DFT results

ZrSiC2 (No. 156), biaxially strained by +1.6% in the (0001) plane, cell otherwise fixed / DFT-PBEsol / electron effective mass 0.71 m0
SnSSe (No. 156), +1.6% (0001) biaxial strain / PBEsol+D3 / electron effective mass 0.29 m0
24R-carborundum, biaxially strained by +1% in the (0001) plane, cell otherwise fixed / DFT-PBEsol / electron effective mass 0.43 m0 [observed: unstrained SiC (phase not stated): electron mass 0.6 m_e (mean value)]
GaBN2 (No. 115) / DFT-PBEsol / electron effective mass 0.46 m0
GaI3O9 (P63), +3.6% biaxial strain in the (0001) plane, other dimensions held / DFT-PBE / electron effective mass 1.36 m0
tin(IV) oxide (No. 227) / GLLB-SC / electron effective mass 0.33 m0 [observed: SnO2 (P42/mnm): electron mass 0.3 m_e (density-of-states)]
In2SeS (P-3m1), -0.5% biaxial strain in the (0001) plane / PBEsol+D3(BJ) / electron effective mass 0.09 m0
Si2GeO6 (C222), +1% uniaxial strain along [100] / DFT-PBEsol / electron effective mass 0.53 m0
ordered In0.25Ga0.25Al0.5Sb (No. 115), [110] axis strained uniaxially by +1% / PBE+D3(BJ) (remark: doubtful: the gap is so narrow that the bands may be inverted) / electron effective mass 0.02 m0
ordered W0.5Mo0.5O3 (No. 6), -3% (001) biaxial strain / rVV10 (remark: doubtful) / electron effective mass 0.57 m0
Sc3C2I (No. 164) / PW91 / electron effective mass 0.44 m0
strontium zirconium trioxide (No. 62), [010] axis strained uniaxially by -3% / DFT (LDA) / electron effective mass 0.64 m0
ordered Sn0.5Ge0.5O2 (No. 30) / DFT-r2SCAN / electron effective mass 0.21 m0
NaMgGaO3 (No. 15) / DFT-PBEsol / electron effective mass 0.32 m0
YInF6 (No. 123), +0.75% (110) biaxial strain / DFT-r2SCAN / electron effective mass 0.59 m0
Sc2In3AlN6 (No. 6), [100] axis strained uniaxially by +2% / DFT-r2SCAN / electron effective mass 0.33 m0
ordered GaSe0.25S0.75 (No. 187) / rev-vdW-DF2 / electron effective mass 0.16 m0
CaAl2HfO6 (No. 155) / rSCAN / electron effective mass 0.86 m0
BiSbSe2Te (R3m) / DFT (LDA) (remark: doubtful: the gap is so narrow that the bands may be inverted) / electron effective mass 0.10 m0
Mg5ZnO6 (No. 157) / GLLB-SC / electron effective mass 0.42 m0
ordered Sn0.5Si0.5C (No. 156) / DFT-PBEsol / electron effective mass 0.37 m0
Mg3CdS4 (P-43m), -4.5% biaxial strain in the (111) plane / GLLB-SC / electron effective mass 0.29 m0
ordered Li0.5Na1.5O (No. 166) / DFT-PBEsol / electron effective mass 0.33 m0
CsLiZnF4 (No. 123) / DFT-PBE / electron effective mass 0.54 m0
lead(II) zirconate (No. 38), [010] axis strained uniaxially by -1% / DFT-PBEsol / electron effective mass 0.33 m0
RbKCuBr4 (No. 119) / DFT-r2SCAN (remark: doubtful) / electron effective mass 1.24 m0
SbTiNbO6 (No. 2) / DFT-PBEsol (remark: doubtful: the result may have an error that comes from the set-up or the analysis) / electron effective mass 1.33 m0
ordered AlP0.5Sb0.5 (No. 156), [11-20] axis strained uniaxially by -0.5% / MS2 / electron effective mass 0.19 m0
Sn3Ge4SeTe6 (No. 8) / TASK / electron effective mass 0.25 m0
ordered Ga0.25Al0.75N (No. 12), +2% (001) biaxial strain / DFT-PBEsol / electron effective mass 0.27 m0
WMo2S6, sheet / TPSS / electron effective mass 0.40 m0
Ta2VNbO10 (No. 38), at 20 GPa / GLLB-SC (remark: doubtful) / electron effective mass 3.39 m0